ZrTiSnS₆ (R3) ((0001) biaxial strain, ε = +2%) was studied in HSE12s, where its calculated band gap Eg equals 1.1 eV.
WSSe (P-6m2) was studied in PET-OMat-S+D3(BJ) (machine-learned potential), where its mean atomic volume equals 19 Å³ per atom.
rhombohedral sulphur (R3̄) was studied in r2SCAN+D3(BJ), where its electron effective mass equals 0.97 m_0.
Mn3Ru3Pt2Ni2 (P4mm) (on the lattice of Mn3Fe3Pt2Ni2) was studied in PBEsol, where its electronic DOS in a window of about ±0.2 eV centered on the Fermi energy equals 1.159 states/eV per atom, its spin polarization ratio near the Fermi energy equals -8.78 % and its highest spin magnetic moment among all atomic sites equals 3.300 Bohr magnetons.
TaNbWMo (P4₂22) was studied in HSE12s (remark: doubtful: it includes the strain energy of another functional's geometry), where its E − E(F4̄3m ordering) equals -2.977 meV/atom.
SiGeSb₂Se₆ (R3̄) (R3̄ site ordering, fraction of unlike pairs = 0%) was studied in BEEF-vdW, where its E − E(R3 ordering) equals 1.420 meV/atom.
Within r2SCAN, B5N3As2 (Cm) (-2% biaxial strain in the (001) plane) is found to have an electronic DOS in a window of about ±0.2 eV centered on the Fermi energy of 0.029 states/eV per atom, a ΔE vs. the undeformed cell of 12.26 meV/atom and an average of the two in-plane principal stresses (tension taken as positive) of -11.05 GPa.
BaSrFe₂O₆ (P4/mmm) was studied in HSE06, where its magnetization M equals 0.8 Bohr magnetons per atom.
Within HSE06, LiSc₄Ru₂ (R3̄m) is found to have a formation energy from the elements of -0.4 eV/atom.
PtCo₂CuAl₄ (R3̄m) (with the lattice vectors of NiCo₂CuAl₄) was studied in r2SCAN, where its electronic DOS in a window of about ±0.2 eV centered on the Fermi energy equals 0.256 states/eV per atom.
Co₂Sn₃ (R3̄c) was studied in PBEsol, where its formation energy from the elements equals -0.1 eV/atom.
KGdTe4 (P4/nbm) was studied in LDA+U, where its calculated band gap Eg equals 0.0 eV.
Within PBEsol+DMFT, Mn₂₃C₆ (Fm3̄m) (at p = 6 GPa) is found to have a highest long-lived on-site d-electron moment in the paramagnetic (PM) phase of 1.110 Bohr magnetons, a largest equal-time local magnetic moment of any d shell of 2.290 Bohr magnetons and a quasiparticle mass enhancement of 1.671.
ScCu₄Sn (F4̄3m) was studied in HSE06 (remark: doubtful: it includes the strain energy of another functional's geometry), where its formation energy from the elements equals -0.2 eV/atom.
Within r2SCAN, SnPtS₄ (I4₁md) is found to have a volumetric mass density of 5.873 g cm⁻³, a ⟨dNN⟩ of 2.393 Å, an a-axis lattice constant of 8.141 Å, a c-axis length of 7.542 Å and a mean distance between the tin site and the 6 closest atoms of 2.520 Å.
Within PBEsol, Tl₂MgH₄ (I4/mmm) (remark: without LO-TO splitting) is found to have an ω_max(Γ) of 1268 1/cm.
USbBi (P4/nmm) ((100) biaxial strain, ε = +3.6%) was studied in r2SCAN, where its average of the two in-plane principal stresses (tension taken as positive) equals 2.527 GPa.
KInAs (C2/m) was studied in TM, where its mean atomic volume equals 30 Å³ per atom.
In5GaNAs5 (Cm) (at 6 GPa) was studied in PBEsol, where its mean atomic volume equals 23 Å³ per atom.
TaCu₅ (C2/m) was studied in r2SCAN, where its volumetric mass density equals 10.91 g cm⁻³, its ⟨dNN⟩ equals 2.526 Å, its a-axis lattice constant equals 8.770 Å, its cell length b equals 2.676 Å, its c-axis length equals 7.053 Å and its conventional unit-cell parameter β equals 113.5 deg.
Within PET-OMAD-S (machine-learned potential), Cu₄Sn₂SeSTe₄ (Cm) is found to have a mean atomic volume of 26 Å³ per atom.
Within AM05, LuFeNO (P4/mmm) (spin spiral with a rotation angle of 90°) is found to have a magnetization M of 0.0 Bohr magnetons per atom.
Ruddlesden-Popper Ba₂ZrO₄ (I4/mmm) (shear strain of +1.5% between the [001] and [100] directions) was studied in HSE06, where its calculated band gap Eg equals 4.6 eV.
Within BEEF-vdW, La2RhPt3Sn4 (P-4m2) (remark: doubtful) is found to have an electronic DOS in a window of about ±0.2 eV centered on the Fermi energy of 0.656 states/eV per atom.